{"formula": "solid Mo(C12H21N2)2(NtBu)O (C12H21N2 has SMILES Cc1c(C(C)(C)C)n[n-]c1C(C)(C)C)", "case": "molecular solid, space group: P-1, formula units per primitive cell: 4", "xc": "rev-vdW-DF2", "remark": "this method missed its lab check on differences between like compounds; this functional's sublimation energies depend on the pseudopotentials", "sublimation energy excluding zero-point and thermal contributions [kJ/mol]": 165.2, "ΔH_sub(298 K) estimated as ΔE_static − 2RT [kJ/mol]": 160.2, "negative of the intermolecular contribution to the lattice energy (−U_inter) [kJ/mol]": 174.2, "energy change on relaxing an isolated molecule from its crystal geometry [kJ/mol]": -9.0}
{"formula": "CH3 loss from Al(CH3)3* to give Al(CH3)2* and CH3* on Mo(110) with a pre-existing adlayer of 7.1 CH3 per nm²", "case": "1.12 nm² surface supercell", "xc": "harmonic transition-state theory on r²SCAN+rVV10//rev-vdW-DF2", "remark": "the same calculation in rev-vdW-DF2 missed its lab check on clean surfaces' barriers; the layer rearranges into a higher form than its reference, and a lower one may exist; getting through the layer probably has a higher barrier; may be too fast, as any rise to the separated fragments isn't counted", "base-10 logarithm of the forward reaction rate constant in s⁻¹ at 200 °C": 4.0, "base-10 logarithm of the forward reaction rate constant in s⁻¹ at 300 °C": 5.1, "base-10 logarithm of the forward reaction rate constant in s⁻¹ at 400 °C": 5.8, "log10 of the reactive sticking coefficient at 300 °C, neglecting site blocking by the layer": -6.7}
{"formula": "pair of neutral Sr and Hg atoms in vacuum", "case": "lowest-energy state found, ratio of the interatomic potential to the unscreened nuclear repulsion", "xc": "scalar-relativistic r²SCAN", "remark": "not checked against measurements", "screening function at r = 2.4 Å": 0.000108, "screening function at r = 2.6 Å": 6.38e-05, "screening function at r = 2.8 Å": 3.03e-05, "screening function at r = 3 Å": 1.02e-05, "screening function at r = 3.25 Å": -3.27e-06, "screening function at r = 3.5 Å": -9.04e-06}
{"formula": "ordered In0.75Al0.25As", "sg": "P-43m, cubic", "case": "Cu_{i} center, alloy with an ordered atomic arrangement", "xc": "r²SCAN+rVV10 with HSE06 band edges + a hydrogenic model with r²SCAN's band mass", "remark": "a lower state may be missing; spin-orbit coupling matters here, and is left out; less sure for a partly filled d or f shell", "(+/0) charge transition level above the VBM [eV]": 1.03, "(+/0) charge transition level below the CBM [eV]": 0.00}
{"formula": "reaction Pt(MeCp)(CH3)3* → Pt(MeCp)(CH2)(CH3)2* + H* on Pt(111)", "xc": "r²SCAN+rVV10//rev-vdW-DF2", "remark": "the same calculation in rev-vdW-DF2 missed its lab check", "energy barrier for the surface reaction from the adsorbed initial state [eV]": 0.99, "apparent activation energy relative to the gas-phase reactant [eV]": -0.88}
{"formula": "the gas-phase dissociative electron attachment e⁻ + SiEt(OMe) → SiEt⁻ + OCH3", "xc": "ωB97M-V//ωB97X-D3(BJ)", "remark": "not checked against measurements", "thermochemical threshold Eth(0 K) [eV]": 3.95}
{"formula": "hexagonal La2O3", "case": "N interstitial migration, path: the lowest for long-range travel within one plane, charge +3", "xc": "DFT-HSE06", "remark": "not checked against measurements", "diffusion energy barrier [eV]": 0.48, "pressure derivative of the migration barrier, dE_m/dP [Å3]": 0.0, "slope of migration energy vs. tensile biaxial strain in the (001) plane [meV/%]": 27, "minimum strain derivative of the migration barrier over orientations, uniaxial stress along [100] (tensile strain positive) [meV/%]": -6, "maximum strain derivative of the migration barrier over orientations, uniaxial stress along [100] (tensile strain positive) [meV/%]": 15}
{"formula": "c-In2O3", "case": "Mg_{In} center, charge 0, spin 1/2, on the In site with 6 O at a mean 2.19 Å, about C2 symmetry, nucleus: In with 5 O at 2.12 to 2.21 Å, 2.51 Å from the atom with the most spin, mean of 2 alike", "xc": "DFT-HSE06", "remark": "a lower, rearranged state exists; the isotropic part lacks core polarization", "Fermi contact hyperfine parameter a of ¹¹⁵In [MHz]": -142, "¹¹⁵In anisotropic HF coupling A_aniso (A∥ = A_iso + 2A_aniso) [MHz]": 2.03}
{"formula": "substitutional N at the O site in amorphous InGaZnO4", "case": "averaged over 3 defect sites whose anion is coordinated to 3 In and 1 Ga, electron chemical potential at the CBM, atomic reservoirs ½N2 and ½O2", "xc": "DFT-HSE06", "remark": "a learned potential made the glass; not checked against measurements, and a related check on crystals missed; a single hole may be bound too weakly", "charged-state formation energy (q = 0) [eV]": 5.05}
{"formula": "methylated amorphous SiO2 with 2.8 Si-CH3/nm² and 1.4 OH/nm² (model of SiOCH)", "case": "reaction O-H* + Ru(tmm)(CO)3 → O-Ru(CO)3(tmm·H)* (Ru(tmm)(CO)3 = tricarbonyl(trimethylenemethane)ruthenium) at a full inhibitor layer of butyl(dimethylamino)dimethylsilane (bound by SiMe2(nBu)(NMe2) + H* → SiC6H15* + C2H7N; 0.7 per nm²), 10 Pa gas pressure, 1.45 nm² cell", "xc": "transition-state theory on r²SCAN+rVV10", "remark": "not checked against measurements; a higher saddle may lie on the way; an unconfirmed saddle; one patch of a glass that a learned potential made; the product can fall back, so it assumes a further step that takes 1 s; the slab may have a lower form; with estimated vibrations", "log10 of the net rate per site in s⁻¹ at 150 °C, ignoring competing reactions": -15.6, "log10 of the net rate per site in s⁻¹ at 250 °C, ignoring competing reactions": -15.3, "log10 of the net rate per site in s⁻¹ at 350 °C, ignoring competing reactions": -15.1}
{"formula": "antipolar Pbca phase of ZrO2 with 6.25% of the cations replaced by Gd, another 3.12% by Ge and 1.56% of the O atoms removed for charge compensation", "case": "σ = 0, single SQS configuration, Zr29Gd2GeO63", "xc": "DFT (LDA)", "remark": "not checked against measurements", "energy difference from the polar Pca2_1 phase, E − E(Pca2_1) [meV per formula unit]": -6.1}
{"formula": "gas-phase ion-pair formation e⁻ + SiCl3(NHMe) → SiCl3⁻ + NHMe⁺ (rearranged) + e⁻", "xc": "PBE0-D3(BJ)//ωB97X-D3(BJ)", "remark": "not checked against measurements", "thermochemical threshold Eth(0 K) [eV]": 7.53}
{"formula": "a shorted capacitor of polar (Pca21) Hf0.5Zr0.5O2 (001) between RhAl(110) electrodes", "case": "8 cation planes thick, ordered alloy, CsCl-type RhAl strained to fit the film, abrupt single-domain model, polarization counted from cubic fluorite", "xc": "LDA on r²SCAN+rVV10 geometries", "remark": "the same calculation in r2SCAN+rVV10 missed its lab check; includes any change in the interface's bonding", "ΔΦB for electrons (P away from electrode − P toward electrode) [eV]": -0.38}
{"formula": "CHCHNH on a NiSi(010) surface terminated by both Ni and Si atoms (indexed with b < a < c)", "xc": "optB88-vdW//rev-vdW-DF2", "remark": "the same calculation in rev-vdW-DF2 missed its lab check", "reaction energy to form it from the gases CH4, NH3 and H2 [eV]": 1.37}
{"formula": "amorphous MoO3 with 4.1 OH per nm² (a model of molybdenum's native oxide)", "case": "tricarbonyl(1,3-cyclohexadiene)ruthenium adsorbed, 1.46 nm² cell", "xc": "r²SCAN+rVV10", "remark": "an electron probably moves on adsorption; one patch of a glass that a learned potential made", "adsorption-induced change in cell dipole moment, positive with the positive end outward [e Å]": 0.22, "ZPE correction to the adsorption energy [eV]": 0.02, "harmonic adsorption entropy at 250 °C and 1 bar [J/(mol K)]": -196}
{"formula": "hydroxylated monoclinic ZrO2(-111), with 4.5 bridging OH per nm²", "case": "etch step *Zr + *OH + HF(g) + HF(g) → *Zr-F + HF(g) + H2O(g) (HF turning OH into H2O, with a second HF as the proton's relay), 1.33 nm² cell", "xc": "RPBE//r²SCAN+rVV10", "remark": "not checked against measurements; no saddle was found; the barrier from the intact adsorbed state is unknown", "overall energy barrier, desorption included (largest energy rise from any state to any later state) [eV]": 1.05}
{"formula": "elementary step CHCHCHCHCHO* + O* → CHCHCHCCHO* + OH* on Cu(111)", "xc": "rev-vdW-DF2", "carbon-hydrogen distance in the activated complex (bond being broken) [Å]": 1.32, "forming H-O bond distance at the TS [Å]": 1.37, "magnitude of the imaginary vibrational wavenumber at the saddle point, slab kept rigid [cm⁻¹]": 1220, "q_Bader(ads) at the TS [e]": -1.58, "ZPE correction to Ea,fwd [eV]": -0.15}
{"formula": "the gas-phase reaction SOCl2 → SOCl + Cl", "xc": "a collision-limit estimate on ωB97M(2)//PBE0-D3(BJ)", "remark": "not checked against measurements", "log10 of the upper limit to the high-pressure-limit rate constant (s⁻¹) at 200 °C": -6.2, "log10 of the upper limit to the high-pressure-limit rate constant (s⁻¹) at 300 °C": -2.2, "log10 of the upper limit to the high-pressure-limit rate constant (s⁻¹) at 400 °C": 0.6}
{"formula": "Rh(211) with adsorbed CH3OH", "xc": "rev-vdW-DF2", "d_min(O–Rh), adsorbate O to surface Rh [Å]": 2.23, "longest intra-adsorbate C-H bond length [Å]": 1.10, "intra-adsorbate C–O bond length [Å]": 1.45, "intra-adsorbate O–H bond length [Å]": 0.99}
{"formula": "amorphous HfO2 with 6.7×10¹⁴ OH/cm²", "case": "reaction GeH4 → GeH3* + H* (with the H going to the surface's O), 10 Pa gas pressure, 1.19 nm² cell", "xc": "transition-state theory on ωB97M-V//r²SCAN+rVV10", "remark": "r2SCAN+rVV10 missed its lab check on sticking probabilities; one patch of a glass that a learned potential made; other bonds change too; with estimated vibrations", "decadic logarithm of the rate coefficient in s⁻¹ for reaction out of the adsorbed state at 250 °C": 0.1}
{"formula": "4H-SiC", "case": "Mn_{Si} center, 4H polytype, charge -2, spin 5/2, on the hexagonal site of Si, about C3v symmetry, nucleus: C with 3 Si at 1.81 to 1.82 Å and 1 Mn at 2.07 Å, 2.07 Å from the atom with the most spin", "xc": "PBEsol on HSE06 geometries", "isotropic HFCC for ¹³C [MHz]": -3.73, "b(¹³C) (where A∥ = a + 2b) [MHz]": 1.12, "Voronoi spin population of the atom [electrons]": 0.071}
{"formula": "h-BN", "sg": "P63/mmc, hexagonal", "case": "Ir_{B} center", "xc": "r²SCAN+rVV10", "nearest-neighbour Ir–N distance, charge state +2 [Å]": 1.89, "off-center distance of the Ir dopant, charge state +2 [Å]": 1.21, "nearest-neighbour Ir–N distance, charge state +1 [Å]": 1.91, "off-center distance of the Ir dopant, charge state +1 [Å]": 1.24, "nearest-neighbour Ir–N distance, charge state 0 [Å]": 1.96, "off-center distance of the Ir dopant, charge state 0 [Å]": 1.33}
{"formula": "wurtzite BeO", "sg": "P63mc, hexagonal", "case": "V_Be, q = -2", "xc": "DFT-r2SCAN", "remark": "a lower structure may have been missed; this charge state may not be the stable one", "oxygen–vacancy separation for the 3 closest oxygen atoms [Å]": 1.82, "distance from the vacancy site to the 4th closest O atom [Å]": 1.84}
{"formula": "substitutional Ge at a site 3.0 Å below the Ru(10-10) surface", "xc": "r²SCAN+rVV10 on rescaled rev-vdW-DF2 geometries", "remark": "the same calculation in rev-vdW-DF2 missed its lab check on pure metals", "E_sub (Ge replacing Ru, solid Ge and Ru as references) [eV]": 0.41, "E_seg (vs. equivalent site 4.6 Å deep, negative when this site is preferred) [eV]": 0.16}